Crystal, Case, Functional, Remark, Result
non-crystalline In–Ga–Zn oxide with [In]:[Ga]:[Zn] = 4:2:3, "O atom (bonded to 1 Ga and 2 Zn at 1.83 to 1.99 Å), defect-free, melt-quenched sample 2", LAK on r²SCAN geometries, such values missed their lab check; a learned potential made the glass, quadrupole coupling C_Q of ¹⁷O 4.36 MHz
InGaZnO4 quenched into the amorphous state at 270 K ps⁻¹, "O atom (bonded to 1 In, 2 Ga and 1 Zn at 1.82 to 2.21 Å), defect-free, melt-quenched sample 7", r²SCAN with semicore states, such values missed their lab check; a learned potential made the glass, quadrupole coupling C_Q of ¹⁷O 3.52 MHz
non-crystalline In–Ga–Zn oxide with [In]:[Ga]:[Zn] = 3:1:1, "O atom (bonded to 4 In and 1 Zn; 3.00 Å from the defect) at an O vacancy (charge 0; the missing O was bonded to 2 In and 2 Zn; nearest metals In at 1.7 Å, Zn at 2.1 Å, In at 2.2 Å, Zn at 2.6 Å and Ga at 3.2 Å)", r²SCAN, "such values missed their lab check; a learned potential made the glass; the sign means little, as η is near 1", quadrupole coupling C_Q of ¹⁷O 2.13 MHz; field-gradient asymmetry η 0.97
amorphous In-Ga oxide (In:Ga = 1:2), "O atom (bonded to 2 In and 1 Ga; 3.91 Å from the defect) at interstitial H (charge -1; as a hydroxyl; nearest metals Ga at 2.5 Å, In at 2.6 Å, Ga at 2.7 Å, In at 2.7 Å and In at 3.5 Å)", LAK on r²SCAN geometries, "such values missed their lab check; a learned potential made the glass; metals trap two of the electrons, and in HSE06 such forms are almost never as stable as charge +1; includes a lasting rearrangement of the glass", quadrupole coupling C_Q of ¹⁷O 6.45 MHz
non-crystalline In–Ga–Zn oxide with [In]:[Ga]:[Zn] = 2:1:1, "O atom (bonded to 1 In, 1 Ga and 2 Zn; to 1 In, 1 Ga and 1 Zn without the defect; 3.30 Å from the defect) at interstitial H (charge +1; as a hydroxyl; nearest metals Zn at 2.5 Å, Ga at 2.5 Å, In at 2.6 Å, Ga at 2.7 Å and In at 2.8 Å)", LAK on r²SCAN geometries, such values missed their lab check; a learned potential made the glass, quadrupole coupling C_Q of ¹⁷O 3.89 MHz
amorphous In-Zn oxide (In:Zn = 5:1), "O atom (bonded to 3 In and 1 Zn; 2.57 Å from the defect) at an O vacancy (charge +2; the missing O was bonded to 4 In and 1 Zn; nearest metals Zn at 2.2 Å, In at 2.5 Å, In at 2.6 Å, In at 2.7 Å and In at 2.8 Å)", LAK on r²SCAN geometries, "such values missed their lab check; a learned potential made the glass; the sign means little, as η is near 1", quadrupole coupling C_Q of ¹⁷O 1.61 MHz
non-crystalline In–Ga–Zn oxide with [In]:[Ga]:[Zn] = 2:3:1, "O atom (bonded to 3 In; 3.62 Å from the defect) at interstitial H (charge -1; as H on metal; nearest metals In at 1.8 Å, Ga at 1.8 Å, Zn at 2.8 Å, Ga at 3.0 Å and In at 3.1 Å)", r²SCAN, such values missed their lab check; a learned potential made the glass; usually not the lowest form at this charge, quadrupole coupling C_Q of ¹⁷O 5.53 MHz; field-gradient asymmetry η 0.09
non-crystalline In–Ga–Zn oxide with [In]:[Ga]:[Zn] = 3:1:2, "O atom (bonded to 2 In and 1 Ga; 3.94 Å from the defect) at an O vacancy (charge +2; the missing O was bonded to 3 In and 1 Zn; nearest metals Zn at 1.9 Å, In at 1.9 Å, In at 2.6 Å, In at 2.9 Å and In at 3.0 Å)", r²SCAN, such values missed their lab check; a learned potential made the glass, quadrupole coupling C_Q of ¹⁷O 5.66 MHz; field-gradient asymmetry η 0.11
amorphous Ga2O3, "O atom (bonded to 3 Ga; 3.72 Å from the defect) at interstitial H (charge -1; as a hydroxyl; nearest metals Ga at 2.6 Å, Ga at 2.6 Å, Ga at 2.8 Å, Ga at 2.9 Å and Ga at 3.1 Å)", LAK on r²SCAN geometries, "such values missed their lab check; a learned potential made the glass; metals trap two of the electrons, and in HSE06 such forms are almost never as stable as charge +1; includes a lasting rearrangement of the glass", quadrupole coupling C_Q of ¹⁷O 5.87 MHz
a-InZnO (In:Zn = 1:5), "O atom (of a hydroxyl; neighbours Zn at 2.00 Å (which has 3 O), Zn at 2.03 Å (4 O), Zn at 2.08 Å (5 O); H at 1.008 Å; 1.01 Å from the defect) at interstitial H (charge -1; as a hydroxyl; nearest metals Zn at 2.3 Å, Zn at 2.3 Å, Zn at 2.6 Å, Zn at 2.7 Å and Zn at 2.9 Å)", HSE06 on r²SCAN geometries, "such values missed their lab check; a learned potential made the glass; it may ionize in a larger cell; metals trap two of the electrons, and in HSE06 such forms are almost never as stable as charge +1", quadrupole coupling C_Q of ¹⁷O -4.49 MHz; field-gradient asymmetry η 0.48
non-crystalline In–Ga–Zn oxide with [In]:[Ga]:[Zn] = 1:3:6, "O atom (bonded to 2 Ga and 2 Zn; 2.76 Å from the defect) at an O vacancy holding two H (charge +2; as one H on metal and a hydroxyl; the missing O was bonded to 1 Ga and 3 Zn; nearest metals Ga at 1.7 Å, Zn at 2.0 Å, Zn at 2.1 Å, Zn at 2.4 Å and Ga at 3.3 Å)", r²SCAN, "such values missed their lab check; a learned potential made the glass; includes a lasting rearrangement of the glass; the sign means little, as η is near 1", quadrupole coupling C_Q of ¹⁷O 3.06 MHz; field-gradient asymmetry η 0.93
non-crystalline In–Ga–Zn oxide with [In]:[Ga]:[Zn] = 1:1:4, "O atom (bonded to 4 Zn; 3.42 Å from the defect) at interstitial H (charge +1; as a hydroxyl; nearest metals Zn at 2.5 Å, Zn at 2.5 Å, Zn at 2.6 Å, Zn at 2.7 Å and Ga at 3.2 Å)", r²SCAN, such values missed their lab check; a learned potential made the glass, quadrupole coupling C_Q of ¹⁷O 2.46 MHz; field-gradient asymmetry η 0.88
a-InGaO (In:Ga = 3:1), "O atom (bonded to 4 In at 2.15 to 2.36 Å), defect-free, melt-quenched sample 3", LAK on r²SCAN geometries, such values missed their lab check; a learned potential made the glass, quadrupole coupling C_Q of ¹⁷O 2.71 MHz
non-crystalline In–Ga–Zn oxide with [In]:[Ga]:[Zn] = 3:2:1, "O atom (bonded to 1 In, 2 Ga and 1 Zn at 1.99 to 2.19 Å), defect-free, melt-quenched sample 2", r²SCAN with semicore states, such values missed their lab check; a learned potential made the glass, quadrupole coupling C_Q of ¹⁷O 3.46 MHz
a-InZnO (In:Zn = 1:2), "O atom (bonded to 1 In and 3 Zn at 1.93 to 2.14 Å), defect-free, melt-quenched sample 1", r²SCAN with semicore states, such values missed their lab check; a learned potential made the glass, quadrupole coupling C_Q of ¹⁷O -4.25 MHz
amorphous Ga-Zn oxide (Ga:Zn = 1:1), "O atom (bonded to 2 Ga and 1 Zn; 3.96 Å from the defect) at an O vacancy (charge 0; the missing O was bonded to 3 Ga; nearest metals Ga at 1.5 Å, Ga at 1.7 Å, Ga at 2.7 Å, Zn at 3.1 Å and Zn at 3.2 Å)", LAK on r²SCAN geometries, such values missed their lab check; a learned potential made the glass, quadrupole coupling C_Q of ¹⁷O 4.66 MHz
a-InZnO (In:Zn = 2:1), "O atom (bonded to 3 In and 1 Zn; 3.63 Å from the defect) at interstitial H (charge +1; as a hydroxyl; nearest metals Zn at 2.3 Å, In at 2.6 Å, In at 2.7 Å, In at 2.8 Å and In at 2.8 Å)", r²SCAN, such values missed their lab check; a learned potential made the glass, quadrupole coupling C_Q of ¹⁷O 3.82 MHz; field-gradient asymmetry η 0.55
non-crystalline In–Ga–Zn oxide with [In]:[Ga]:[Zn] = 1:1:2, "O atom (bonded to 2 Ga and 1 Zn; 3.19 Å from the defect) at an O vacancy (charge 0; the missing O was bonded to 1 In, 1 Ga and 2 Zn; nearest metals Zn at 1.6 Å, Zn at 1.7 Å, In at 2.1 Å, Ga at 2.9 Å and Ga at 3.7 Å)", r²SCAN, such values missed their lab check; a learned potential made the glass; includes a lasting rearrangement of the glass, quadrupole coupling C_Q of ¹⁷O 5.85 MHz; field-gradient asymmetry η 0.68
non-crystalline In–Ga–Zn oxide with [In]:[Ga]:[Zn] = 2:2:1, "O atom (bonded to 1 In and 2 Ga at 1.84 to 2.14 Å), defect-free, melt-quenched sample 8", r²SCAN with semicore states, such values missed their lab check; a learned potential made the glass, quadrupole coupling C_Q of ¹⁷O 6.39 MHz
a-GaZnO (Ga:Zn = 1:5), "O atom (bonded to 1 Ga and 2 Zn at 1.84 to 1.96 Å), defect-free, melt-quenched sample 1", LAK on r²SCAN geometries, "such values missed their lab check; a learned potential made the glass; the sign means little, as η is near 1", quadrupole coupling C_Q of ¹⁷O -3.78 MHz
amorphous In-Ga-Zn oxide (In:Ga:Zn = 10:1:1), "O atom (bonded to 4 In; to 3 In without the defect; 2.90 Å from the defect) at interstitial H (charge +1; as a hydroxyl; nearest metals In at 2.5 Å, In at 2.6 Å, In at 2.8 Å, In at 2.9 Å and In at 2.9 Å)", LAK on r²SCAN geometries, such values missed their lab check; a learned potential made the glass; the structure isn't a minimum in HSE06; includes a lasting rearrangement of the glass, quadrupole coupling C_Q of ¹⁷O -3.02 MHz
a-InZnO (In:Zn = 1:3), "O atom (bonded to 1 In and 3 Zn; 3.36 Å from the defect) at an O vacancy (charge +2; the missing O was bonded to 4 Zn; nearest metals Zn at 2.4 Å, Zn at 2.5 Å, Zn at 2.6 Å, Zn at 2.6 Å and Zn at 3.3 Å)", LAK on r²SCAN geometries, such values missed their lab check; a learned potential made the glass; includes a lasting rearrangement of the glass, quadrupole coupling C_Q of ¹⁷O 1.52 MHz
a-GaZnO (Ga:Zn = 1:2), "O atom (bonded to 2 Ga and 2 Zn at 1.87 to 2.01 Å), defect-free, melt-quenched sample 2", HSE06 on r²SCAN geometries, such values missed their lab check; a learned potential made the glass, quadrupole coupling C_Q of ¹⁷O 2.48 MHz
non-crystalline In–Ga–Zn oxide with [In]:[Ga]:[Zn] = 1:4:1, "O atom (bonded to 1 In and 2 Ga; 3.59 Å from the defect) at an O vacancy (charge +2; the missing O was bonded to 3 Ga; nearest metals Ga at 1.8 Å, Ga at 2.1 Å, Ga at 2.3 Å, In at 2.8 Å and Ga at 3.3 Å)", LAK on r²SCAN geometries, such values missed their lab check; a learned potential made the glass; includes a lasting rearrangement of the glass, quadrupole coupling C_Q of ¹⁷O 5.06 MHz
amorphous In-Ga-Zn oxide (In:Ga:Zn = 5:1:3), "O atom (bonded to 3 In at 2.03 to 2.17 Å), defect-free, quenched sample 4", HSE06 on r²SCAN geometries, such values missed their lab check; a learned potential made the glass, quadrupole coupling C_Q of ¹⁷O 4.95 MHz
amorphous In-Ga oxide (In:Ga = 1:1), "O atom (bonded to 1 In and 2 Ga; to 2 In and 2 Ga without the defect; 2.55 Å from the defect) at an O vacancy holding one H (charge -1; as H on metal; the missing O was bonded to 1 In and 2 Ga; nearest metals In at 1.5 Å, Ga at 1.7 Å, Ga at 2.7 Å, Ga at 3.5 Å and In at 3.7 Å)", r²SCAN, "such values missed their lab check; a learned potential made the glass; metals trap two of the electrons, and in HSE06 such forms are almost never as stable as charge +1; the sign means little, as η is near 1", quadrupole coupling C_Q of ¹⁷O -4.13 MHz; field-gradient asymmetry η 0.98
amorphous In2O3, "O atom (bonded to 4 In; 2.89 Å from the defect) at an O vacancy (charge 0; the missing O was bonded to 4 In; nearest metals In at 1.6 Å, In at 1.8 Å, In at 2.4 Å, In at 2.5 Å and In at 3.7 Å)", LAK on r²SCAN geometries, such values missed their lab check; a learned potential made the glass, quadrupole coupling C_Q of ¹⁷O 2.96 MHz